First-principles data

crystal  case  method  remark  distance from the film's outermost cations to the electrode's first plane [Å]  buckling of the electrode's first plane [Å]  Bader charge of the nearer half of the electrode [e/nm²]  mean Bader charge of the film's outermost O [e]  greatest height of the film's O beyond its outermost cations [Å]
a shorted capacitor of polar (Pca21) Hf0.5Zr0.5O2 (001) between W(110) electrodes  8 cation planes thick, ordered alloy, at -1% biaxial strain, bcc W strained to fit the film, abrupt single-domain model, polarization counted from cubic fluorite, at the interface that the polarization points away from  r2SCAN+rVV10  not checked against measurements  2.82  0.23  3.28  -1.26  1.49
(001)-oriented polar orthorhombic Hf<sub>0.5</sub>Zr<sub>0.5</sub>O<sub>2</sub> (space group Pca2_1) between short-circuited (110)-oriented molybdenum electrodes  8 cation planes thick, ordered alloy, bcc Mo strained to fit the film, abrupt single-domain model, polarization counted from cubic fluorite, with 1/2 O removed for each outermost cation at its top interface, polarized away from the top interface, at the interface that the polarization points away from  r2SCAN+rVV10  not checked against measurements  2.68  0.19  -0.16  -1.26  1.31
short-circuited TiN(111)/Hf<sub>0.5</sub>Zr<sub>0.5</sub>O<sub>2</sub>(001)/TiN(111) capacitor with a polar Pca2_1 film and Ti-terminated electrodes  4 cation planes thick, ordered alloy, rock-salt TiN strained to fit the film, abrupt single-domain model, polarization counted from cubic fluorite, polarity named as it started, at the interface that the polarization points away from  r2SCAN+rVV10  not checked against measurements; the film didn't stay uniform, so its phase and any polarization are only the starting ones; the film reconstructed here  2.74  0.19  5.99  -1.41  1.65